First-principles data

Calculations on a 6-atom Re nanocluster on β-Si3N4(10-10) whose surface holds 4.5 NH2 and 4.5 NH per nm² (unreacted on the surface) with HSE06+D3(BJ)//r2SCAN+rVV10 (remark: the same calculation in r2SCAN+rVV10 missed its lab check; may include a change of the surface itself) yield an energy of the heaped or upright form relative to the flat-lying form of -4.72 eV.